First-principles data

V$_2$CrNi (P4/mmm) was studied in r2SCAN meta-GGA, where its electrons per atom (filled shells, V 3d) equals 3.9, its band centre from the Fermi level (filled shells, V 3d) equals -2.01 eV, its electrons per atom (filled shells, Cr 3d) equals 5.3, its band centre from the Fermi level (filled shells, Cr 3d) equals -1.94 eV, its electrons per atom (filled shells, Ni 3d) equals 8.7 and its band centre from the Fermi level (filled shells, Ni 3d) equals -2.73 eV.
Within r2SCAN meta-GGA, Tl2GeF4 (Fmm2) is found to have a volume of 22.7 Å³ per atom.
cubic CsHgCl$_3$ (Pm$\bar{3}$m) was studied in r2SCAN+rVV10, where its nearest neighbours (Hg–Cl) equals 2.64 Å and its nearest neighbours (Cs–Cl) equals 3.73 Å.
Within r2SCAN meta-GGA, Sr$_2$Pt$_7$O$_{18}$ (P$\bar{1}$) is found to have a bulk modulus of 141 GPa.